Calculated properties

La$_{2}$Co$_{3}$NiSi$_{4}$ [P$\bar{4}$m2, No. 115], neutral V$_{Co}$ center (site 3 of 3), 30-atom host supercell, chemical potentials taken from the elemental phases by SevenNet-l3i5 (machine-learned potential) => formation enthalpy 1.3 eV
Ti$_{3}$Fe$_{8}$Pt [P3m1, No. 156] by r2SCAN (remark: doubtful) => N(E) within ~0.4 eV of E$_{F}$ 0.745 states/eV per atom, spin polarisation near the Fermi level -35.57 %, largest on-site spin moment 2.657 μ_B
CsB3H3 [Fm-3m], Si substituting for B, 1 in 24 by r2SCAN (remark: doubtful: the cell's symmetry or starting geometry may have kept it from a lower structure) => calculated electronic gap between occupied and empty levels 0.000 eV
Ca$_{4}$PdAg [P4/mcc, No. 124], Zn$_{Pd}$ center, site fraction 1/4 by HSE06 => N(E) within ~0.4 eV of E$_{F}$ 0.583 states/eV per atom
SnGeSe$_{4}$, Sb$_{Sn}$ center in a sheet, site fraction 1/4 by WC => calculated electronic gap between occupied and empty levels 0.000 eV
Cd3HgSeTe3 [Cm], (010) surface, 4.5 Å film by PET-OMAD-S (machine-learned potential) => surface energy σ 0.2 J/m^2
Ca6Pt5Au [Immm], (001) surface, 22.0 Å film by HISS => N(E) within ~0.2 eV of E$_{F}$ 0.166 states/eV per atom
Pd4P [I41/a], (110) surface, 3.6 Å film by PBEsol => calculated bandgap energy 0.0 eV
Mo2NbReS8 [Pmm2], I on the S site (next to 1 Mo and 2 Nb), sublattice concentration 1/16 by HSE06+D3(BJ) => substitutional energy 0.7 eV
PdAgSn4 [P4/mmm], Pb substituting for Sn, 1 in 16 by SG4 (remark: doubtful: it includes the strain energy of another functional's geometry) => substitutional energy 0.4 eV
Mg2Cd3STe4 [Cm], (010) surface, 4.5 Å film by HSE06 => mean nearest-neighbour distance 2.612 angstrom, slab thickness d between the centres of the outermost atoms 3.175 angstrom, shortest interatomic distance 2.360 angstrom
CoCuSnBi [P3m1, No. 156], (11$\bar{2}$0) surface, d$_{slab}$ = 6.1 Å by PBEsol => N(E) within ~0.2 eV of E$_{F}$ 0.851 states/eV per atom
Sb2S2Te [R3m], sheet, 1 layer by rVV10 => m$_{e}$* 0.13 m0
YWN$_{2}$ [Pnma, No. 62] by r2SCAN+D3(BJ)-ATM => calculated bandgap energy 0.0 eV
chalcopyrite silver thioaluminate, Cd$_{Ag}$ center, site fraction 1/8 by PBEsol => substitutional energy 0.9 eV
Ba2SnBi2 [P4/mbm], neutral H interstitial, 30-atom cell, from the pure elements by r2SCAN+SOC (remark: doubtful: it includes the strain energy of another functional's geometry) => formation enthalpy 0.4 eV
BaSeS [Cmcm, No. 63], free-standing 2D crystal, 3-layer-thick film by rev-vdW-DF2 => conduction band minimum below the vacuum level 3.9 eV
InGa$_{4}$Bi [P6/mmm, No. 191], (11$\bar{2}$0) surface, d$_{slab}$ = 7.1 Å by HSE06 => calculated bandgap energy 0.0 eV
K$_{2}$PdF$_{3}$Br [Amm2, No. 38] by PBEsol => θ$_{D}$ from the mean sound velocity 199.8 K
Sr$_{3}$SSe$_{2}$ [P$\bar{3}$m1, No. 164], (11$\bar{2}$0) surface, d$_{slab}$ = 6.5 Å by PBEsol => surface energy σ 0.9 J/m^2
BaPtGe3 [I4mm], Ga substituting for Ge (5-fold site), 1 in 15 by r2SCAN => cell parameter a 4.588 angstrom, cell length c 10.30 angstrom, avg. dopant–NN distance (5 neighbors) 2.714 angstrom, ΔV$_{atom}$/V$_{atom}$ 0.035 %
Pd$_{2}$Au$_{3}$In$_{3}$ [P31m, No. 157] by PBEsol => N(E) within ~0.4 eV of E$_{F}$ 0.240 states/eV per atom
Li$_{4}$UO$_{5}$ [I4/m, No. 87], (110) surface, d$_{slab}$ = 4.7 Å by HSE06 => calculated minimum direct band gap 4.259 eV
HfZrTaTe6 [Cm] by SCAN+rVV10 => calculated bandgap energy 0.0 eV